{"formula": "BC8 Si", "case": "neutral lattice vacancy (VSi), 32-atom cell, chemical potentials of the pure elements", "xc": "spline MEAM (force field)", "defect formation enthalpy ΔHf [eV]": 2.22, "experiment": "Si (Fd-3m): vacancy formation energy 3.6 eV (EPR)"}
{"formula": "rock-salt CsF", "case": "neutral hydrogen interstitial (H_i), 32-atom simulation cell, F-rich chemical potentials", "xc": "PBEsol", "remark": "doubtful: the cell's symmetry or starting geometry may have kept it from a lower structure", "defect formation enthalpy ΔHf [eV]": 3.04}
{"formula": "K4IrO4", "sg": "I4/m", "case": "neutral O vacancy, 36-atom cell, from the pure elements", "xc": "MACE-MPA-0 (machine-learned potential)", "defect formation enthalpy ΔHf [eV]": 3.40}
{"formula": "ZrHfN2", "sg": "R-3m, rhombohedral", "case": "neutral carbon interstitial (C_i), 28-atom cell, chemical potentials of the pure elements", "xc": "PBEsol", "defect formation enthalpy ΔHf [eV]": 4.34}
{"formula": "Si6C5Ge", "sg": "Cm, monoclinic", "case": "neutral copper interstitial (Cu_i), 24-atom cell, chemical potentials of the pure elements", "xc": "vdW-DF-cx", "remark": "doubtful: it includes the strain energy of another functional's geometry", "defect formation enthalpy ΔHf [eV]": 3.78}
{"formula": "WMoSe3Te", "sg": "P3m1", "case": "neutral Se-on-W antisite, 24-atom cell, from the pure elements", "xc": "r2SCAN+rVV10", "remark": "doubtful: it includes the strain energy of another functional's geometry", "defect formation enthalpy ΔHf [eV]": 4.00}
{"formula": "MoRe3O12", "sg": "P4/mmm, tetragonal", "case": "neutral vacancy on the oxygen sublattice (VO) (site 1 of 4), 32-atom cell, chemical potentials of the pure elements", "xc": "PBEsol", "remark": "doubtful", "defect formation enthalpy ΔHf [eV]": 4.03}
{"formula": "In2AlSc3N6", "sg": "P31m, trigonal", "case": "neutral aluminum on the indium site (AlIn), 36-atom cell, chemical potentials of the pure elements", "xc": "PET-OMat-S (machine-learned potential)", "defect formation enthalpy ΔHf [eV]": -2.39}
{"formula": "NbMoS2Se2", "sg": "P-6m2, hexagonal", "case": "neutral vacancy on the selenium sublattice (VSe), 24-atom cell, chemical potentials of the pure elements", "xc": "vdW-DF-C09", "remark": "doubtful: it includes the strain energy of another functional's geometry", "defect formation enthalpy ΔHf [eV]": 2.42}
{"formula": "SnPbSSe", "sg": "R3m", "case": "neutral Sn vacancy, 28-atom cell, from the pure elements", "xc": "LDA", "remark": "doubtful: it includes the strain energy of another functional's geometry", "defect formation enthalpy ΔHf [eV]": 1.69}
{"formula": "BP", "sg": "P-6m2", "case": "neutral B interstitial, 36-atom cell, P-rich", "xc": "rSCAN", "remark": "doubtful: it includes the strain energy of another functional's geometry", "defect formation enthalpy ΔHf [eV]": 3.05}
{"formula": "ZnK4As2", "sg": "R-3m, rhombohedral", "case": "neutral vacancy on the potassium sublattice (VK) (9-fold site), 28-atom cell, chemical potentials of the pure elements", "xc": "PBE+D3(BJ)", "remark": "doubtful: it includes the strain energy of another functional's geometry", "defect formation enthalpy ΔHf [eV]": 1.88}